Calculations on V3C (space group Cmcm) with vdW-DF-cx yield a density of states N(E) averaged over approximately E_F ± 0.2 eV of 0.527 states/eV per atom.

Calculations on trigonal InGaAl₂N₄ (space group #156) with PET-MAD-S 1.6 (machine-learned potential) yield a κ_l,avg (300 K) of 84.12 W/(m K), a lattice contribution to the thermal conductivity normal to the c axis at 300 K of 103.7 W/(m K), a lattice contribution to the c-axis thermal conductivity at 300 K of 45.04 W/(m K) and a direction-averaged lattice contribution to the thermal conductivity at 300 K with every element isotopically pure of 87.50 W/(m K).

Calculations on hexagonal La₂Cu₂GeZn (space group #187) with HSE06 yield a density of states N(E) averaged over approximately E_F ± 0.2 eV of 0.719 states/eV per atom.

With PBEsol, we obtain for tetragonal K₂PtH₄ (space group #139) a formation energy of -0.4 eV atom⁻¹.

With HSE06, we obtain for hexagonal ordered Si₀.₅Sn₀.₅ (space group #186) (-2% isotropic strain within the (0001) plane) a calculated lowest direct band-gap energy E_dir of 1.284 eV, a ΔE vs. the undeformed cell of 10.88 meV/atom and an average in-plane stress (tensile positive) of -3.313 GPa.

Calculations on tetragonal Na₂AgPO₄ (space group #121) with r2SCAN yield a static k value of 6.

With PBEsol, we obtain for tetragonal RuCo₂Si₃ (space group #123) a K_0 of 252 GPa.

Calculations on rhombohedral ordered Hg₀.₄Zn₀.₆S (space group #160) (uniaxial [112̄0] strain of -1%) with SevenNet-l3i5 (machine-learned potential) yield a V/N of 23 Å³/atom.

With AM05, we obtain for tetragonal MnAu₄ (space group #87) a density of states N(E) averaged over approximately E_F ± 0.2 eV of 0.326 states/eV per atom, a spin polarisation near the Fermi level of -8.09 % and a largest atomic spin magnetic moment of 3.922 μB. In the lab, MnAu4 (I4/m) shows an ordered moment of 4.15 μB (for Mn).

With r2SCAN, we obtain for trigonal RuCu₂ (space group #164) a formation energy of 0.2 eV atom⁻¹.

Calculations on Sc4As3S (space group Cmmm) with MS-B86bl yield a V/N of 20 Å³/atom.

With PBEsol, we obtain for monoclinic CsBiO₂ (space group #15) a highest Gamma-point phonon wavenumber of the calculated cell of 546.4 cm⁻¹.

With BEEF-vdW, we obtain for orthorhombic RuIr₃ (space group #65) a V/N of 14 Å³/atom.

Calculations on monoclinic ordered MgBr₀.₅I₁.₅ (space group #6) with LDA yield a lowest ω_opt(Γ) (< 0 if imaginary) of 64.36 cm⁻¹, an ε_∞ (isotropic average) of 4.343 and a zero-frequency electronic refractive index (directional average) of 2.084.

With LDA, we obtain for cubic MgTe (magnesium telluride) (space group #225) (+1.5% isotropic strain within the (001) plane) a ΔE vs. the undeformed cell of 3.606 meV/atom and an average in-plane stress (tensile positive) of 1.634 GPa.

With r2SCAN, we obtain for cubic HfFeIrIn (space group #216) (ε_biax = +2.4% in the (110) plane, all other strains zero) a lowest ω_opt(Γ) (< 0 if imaginary) of 142.7 cm⁻¹.